DFT results

Task: estimate the r²SCAN result for a neutral vacancy on the F sublattice in MnVP2O8F2 (P-1) (calculated in a cell of 28 atoms).
Answer: net spin moment of the cell 9 μB and largest spin moment on one atom 3.426 μB